Computed values

r2SCAN meta-GGA run on amorphous Ga-Zn mixed oxide with a molar Ga-to-Zn ratio of 1:2, Zn atom (neighbours O at 1.89, 1.95 and 2.09 Å; H at 1.61 Å; nearest metal Zn at 2.89 Å; 1.61 Å from the defect) at interstitial H (charge -1; as H on metal; nearest metals Zn at 1.6 Å, Zn at 1.6 Å, Ga at 3.0 Å, Zn at 3.5 Å and Zn at 3.6 Å) (remark: not checked against measurements; a learned potential made the glass; usually not the lowest form at this charge; includes a lasting rearrangement of the glass; without the cell's charged background, about 0.2 eV higher per unit of positive charge; with the core hole its sign may differ) finished: initial-state zinc 1s core-electron binding energy minus its mean value in the film without defects = 0.38 eV, initial-state Zn 1s core-level binding energy shift relative to the same atom in the defect-free structure = -0.10 eV
r2SCAN meta-GGA run on amorphous Ga-Zn mixed oxide with a molar Ga-to-Zn ratio of 1:5, Zn atom (bonded to 4 O; 3.96 Å from the defect) at an O vacancy holding one H (charge -1; as H on metal; the missing O was bonded to 2 Ga and 1 Zn; nearest metals Ga at 1.4 Å, Ga at 1.6 Å, Zn at 1.7 Å, Zn at 3.2 Å and Zn at 3.3 Å) (remark: not checked against measurements; a learned potential made the glass; it may ionize in a larger cell; metals trap two of the electrons, and in HSE06 such forms are almost never as stable as charge +1; without the cell's charged background, about 0.2 eV higher per unit of positive charge; with the core hole its sign may differ) finished: initial-state zinc 1s core-electron binding energy minus its mean value in the film without defects = 0.00 eV, initial-state Zn 1s core-level binding energy shift relative to the same atom in the defect-free structure = -0.03 eV
r2SCAN meta-GGA run on non-crystalline In–Ga–Zn oxide with [In]:[Ga]:[Zn] = 2:1:3, Zn atom (bonded to 4 O and 1 H; to 5 O without the defect; 1.69 Å from the defect) at interstitial H (charge -1; as H on metal; nearest metals Zn at 1.7 Å, Zn at 1.7 Å, Zn at 2.5 Å, Zn at 2.7 Å and In at 3.0 Å) (remark: not checked against measurements; a learned potential made the glass; usually not the lowest form at this charge; includes a lasting rearrangement of the glass; without the cell's charged background, about 0.2 eV higher per unit of positive charge; with the core hole its sign may differ) finished: initial-state zinc 1s core-electron binding energy minus its mean value in the film without defects = 0.62 eV, initial-state Zn 1s core-level binding energy shift relative to the same atom in the defect-free structure = 0.70 eV
r2SCAN meta-GGA run on amorphous In-Zn mixed oxide with a molar In-to-Zn ratio of 1:2, Zn atom (with a share of the trapped electrons; neighbours O at 1.95, 2.01 and 2.05 Å; nearest metal In at 2.56 Å; 4.64 Å from the defect) at interstitial H (charge -1; as a hydroxyl; nearest metals Zn at 2.5 Å, Zn at 2.7 Å, In at 2.8 Å, Zn at 2.8 Å and In at 3.1 Å) (remark: not checked against measurements; a learned potential made the glass; it may ionize in a larger cell; metals trap two of the electrons, and in HSE06 such forms are almost never as stable as charge +1; includes a lasting rearrangement of the glass; without the cell's charged background, about 0.2 eV higher per unit of positive charge; with the core hole its sign may differ) finished: initial-state zinc 1s core-electron binding energy minus its mean value in the film without defects = 0.83 eV, initial-state Zn 1s core-level binding energy shift relative to the same atom in the defect-free structure = 0.46 eV
r2SCAN meta-GGA run on non-crystalline In–Ga–Zn oxide with [In]:[Ga]:[Zn] = 2:1:2, Zn atom (bonded to 5 O; 2.79 Å from the defect) at an O vacancy holding one H (charge +1; as H on metal; the missing O was bonded to 2 Ga and 1 Zn; nearest metals Ga at 1.7 Å, Zn at 2.1 Å, Ga at 2.8 Å, Zn at 2.9 Å and In at 3.4 Å) (remark: not checked against measurements; a learned potential made the glass; includes a lasting rearrangement of the glass; without the cell's charged background, about 0.2 eV higher per unit of positive charge; with the core hole its sign may differ) finished: initial-state zinc 1s core-electron binding energy minus its mean value in the film without defects = -0.34 eV, initial-state Zn 1s core-level binding energy shift relative to the same atom in the defect-free structure = 0.20 eV
r2SCAN meta-GGA run on non-crystalline In–Ga–Zn oxide with [In]:[Ga]:[Zn] = 1:3:2, Zn atom (bonded to 6 O; to 5 O without the defect; 3.84 Å from the defect) at an O vacancy (charge +2; the missing O was bonded to 2 Ga and 1 Zn; nearest metals Ga at 1.9 Å, Zn at 2.1 Å, Ga at 2.6 Å, Ga at 3.2 Å and Zn at 3.3 Å) (remark: not checked against measurements; a learned potential made the glass; without the cell's charged background, about 0.2 eV higher per unit of positive charge; with the core hole its sign may differ) finished: initial-state zinc 1s core-electron binding energy minus its mean value in the film without defects = 0.03 eV, initial-state Zn 1s core-level binding energy shift relative to the same atom in the defect-free structure = 0.09 eV
r2SCAN meta-GGA run on non-crystalline In–Ga–Zn oxide with [In]:[Ga]:[Zn] = 5:1:6, Zn atom (bonded to 3 O and 1 H; to 4 O without the defect; 1.65 Å from the defect) at an O vacancy holding one H (charge -1; as H on metal; the missing O was bonded to 1 In and 2 Zn; nearest metals Zn at 1.9 Å, Zn at 2.0 Å, In at 2.4 Å, In at 2.7 Å and Zn at 2.8 Å) (remark: not checked against measurements; a learned potential made the glass; metals trap two of the electrons, and in HSE06 such forms are almost never as stable as charge +1; without the cell's charged background, about 0.2 eV higher per unit of positive charge; with the core hole its sign may differ) finished: initial-state zinc 1s core-electron binding energy minus its mean value in the film without defects = 0.65 eV, initial-state Zn 1s core-level binding energy shift relative to the same atom in the defect-free structure = 0.88 eV
r2SCAN meta-GGA run on amorphous In-Zn mixed oxide with a molar In-to-Zn ratio of 1:1, Zn atom (bonded to 4 O; 3.49 Å from the defect) at interstitial H (charge +1; as a hydroxyl; nearest metals In at 2.4 Å, Zn at 2.4 Å, In at 2.7 Å, Zn at 2.7 Å and In at 2.7 Å) (remark: not checked against measurements; a learned potential made the glass; without the cell's charged background, about 0.2 eV higher per unit of positive charge; with the core hole its sign may differ) finished: initial-state zinc 1s core-electron binding energy minus its mean value in the film without defects = -0.15 eV, initial-state Zn 1s core-level binding energy shift relative to the same atom in the defect-free structure = 0.07 eV
r2SCAN meta-GGA run on non-crystalline In–Ga–Zn oxide with [In]:[Ga]:[Zn] = 3:2:1, Zn atom (bonded to 4 O; 2.76 Å from the defect) at interstitial H (charge -1; as H on metal; nearest metals In at 1.8 Å, In at 2.2 Å, Zn at 2.8 Å, In at 3.2 Å and Ga at 3.4 Å) (remark: not checked against measurements; a learned potential made the glass; usually not the lowest form at this charge; without the cell's charged background, about 0.2 eV higher per unit of positive charge; with the core hole its sign may differ) finished: initial-state zinc 1s core-electron binding energy minus its mean value in the film without defects = -0.10 eV, initial-state Zn 1s core-level binding energy shift relative to the same atom in the defect-free structure = 0.05 eV
r2SCAN meta-GGA run on amorphous Ga-Zn mixed oxide with a molar Ga-to-Zn ratio of 2:1, Zn atom (bonded to 4 O; 3.40 Å from the defect) at interstitial H (charge -1; as H on metal; nearest metals Ga at 1.6 Å, Ga at 2.0 Å, Ga at 2.5 Å, Ga at 3.1 Å and Zn at 3.4 Å) (remark: not checked against measurements; a learned potential made the glass; usually not the lowest form at this charge; without the cell's charged background, about 0.2 eV higher per unit of positive charge; with the core hole its sign may differ) finished: initial-state zinc 1s core-electron binding energy minus its mean value in the film without defects = 0.08 eV, initial-state Zn 1s core-level binding energy shift relative to the same atom in the defect-free structure = -0.28 eV
r2SCAN meta-GGA run on non-crystalline In–Ga–Zn oxide with [In]:[Ga]:[Zn] = 1:2:1, Zn atom (bonded to 4 O; 3.82 Å from the defect) at interstitial H (charge +1; as a hydroxyl; nearest metals Ga at 2.5 Å, In at 2.7 Å, In at 3.0 Å, Zn at 3.0 Å and Ga at 3.1 Å) (remark: not checked against measurements; a learned potential made the glass; without the cell's charged background, about 0.2 eV higher per unit of positive charge; with the core hole its sign may differ) finished: initial-state zinc 1s core-electron binding energy minus its mean value in the film without defects = 0.13 eV, initial-state Zn 1s core-level binding energy shift relative to the same atom in the defect-free structure = 0.02 eV
r2SCAN meta-GGA run on non-crystalline In–Ga–Zn oxide with [In]:[Ga]:[Zn] = 3:1:2, Zn atom (bonded to 4 O; 3.88 Å from the defect) at an O vacancy with one H 2.8 Å away (charge -1; as H on metal; the missing O was bonded to 1 In, 1 Ga and 2 Zn; the metals nearest to the vacant site are Ga at 1.5 Å, In at 1.8 Å, Zn at 2.7 Å, Zn at 2.9 Å and Zn at 3.0 Å) (remark: not checked against measurements; a learned potential made the glass; it may ionize in a larger cell; metals trap two of the electrons, and in HSE06 such forms are almost never as stable as charge +1; without the cell's charged background, about 0.2 eV higher per unit of positive charge; with the core hole its sign may differ) finished: initial-state zinc 1s core-electron binding energy minus its mean value in the film without defects = -0.12 eV, initial-state Zn 1s core-level binding energy shift relative to the same atom in the defect-free structure = -0.20 eV
r2SCAN meta-GGA run on non-crystalline In–Ga–Zn oxide with [In]:[Ga]:[Zn] = 1:1:4, Zn atom (bonded to 4 O; 2.48 Å from the defect) (the lower in shift of 2 such) at interstitial H (charge -1; as a hydroxyl; nearest metals Zn at 2.5 Å, Zn at 2.5 Å, Zn at 2.5 Å, Zn at 2.8 Å and Ga at 3.2 Å) (remark: not checked against measurements; a learned potential made the glass; it may ionize in a larger cell; metals trap two of the electrons, and in HSE06 such forms are almost never as stable as charge +1; without the cell's charged background, about 0.2 eV higher per unit of positive charge; with the core hole its sign may differ) finished: initial-state zinc 1s core-electron binding energy minus its mean value in the film without defects = 0.01 eV, initial-state Zn 1s core-level binding energy shift relative to the same atom in the defect-free structure = 0.29 eV
r2SCAN meta-GGA run on amorphous In-Zn mixed oxide with a molar In-to-Zn ratio of 2:1, Zn atom (with a share of the trapped electrons; neighbours O at 1.96, 1.98 and 2.07 Å; nearest metal In at 2.62 Å; 3.88 Å from the defect) at interstitial H (charge -1; as a hydroxyl; nearest metals Zn at 2.5 Å, In at 2.6 Å, In at 2.6 Å, Zn at 2.7 Å and In at 2.9 Å) (remark: not checked against measurements; a learned potential made the glass; it may ionize in a larger cell; metals trap two of the electrons, and in HSE06 such forms are almost never as stable as charge +1; includes a lasting rearrangement of the glass; without the cell's charged background, about 0.2 eV higher per unit of positive charge; with the core hole its sign may differ) finished: initial-state zinc 1s core-electron binding energy minus its mean value in the film without defects = 0.65 eV, initial-state Zn 1s core-level binding energy shift relative to the same atom in the defect-free structure = 0.87 eV
r2SCAN meta-GGA run on amorphous In-Zn mixed oxide with a molar In-to-Zn ratio of 1:5, Zn atom (bonded to 4 O; 3.26 Å from the defect) at interstitial H (charge +1; as a hydroxyl; nearest metals Zn at 2.4 Å, Zn at 2.6 Å, Zn at 2.6 Å, Zn at 2.8 Å and Zn at 2.9 Å) (remark: not checked against measurements; a learned potential made the glass; includes a lasting rearrangement of the glass; without the cell's charged background, about 0.2 eV higher per unit of positive charge; with the core hole its sign may differ) finished: initial-state zinc 1s core-electron binding energy minus its mean value in the film without defects = 0.32 eV, initial-state Zn 1s core-level binding energy shift relative to the same atom in the defect-free structure = -0.11 eV
r2SCAN meta-GGA run on amorphous In-Ga-Zn oxide (In:Ga:Zn = 1:1:2), Zn atom (bonded to 5 O; to 4 O without the defect; 4.00 Å from the defect) at an O vacancy with one H 3.1 Å away (charge -1; as H on metal; the missing O was bonded to 1 In, 1 Ga and 2 Zn; the metals nearest to the vacant site are In at 1.7 Å, In at 2.1 Å, Zn at 2.2 Å, Ga at 2.7 Å and Zn at 3.2 Å) (remark: not checked against measurements; a learned potential made the glass; metals trap two of the electrons, and in HSE06 such forms are almost never as stable as charge +1; includes a lasting rearrangement of the glass; without the cell's charged background, about 0.2 eV higher per unit of positive charge; with the core hole its sign may differ) finished: initial-state zinc 1s core-electron binding energy minus its mean value in the film without defects = 0.10 eV, initial-state Zn 1s core-level binding energy shift relative to the same atom in the defect-free structure = -0.06 eV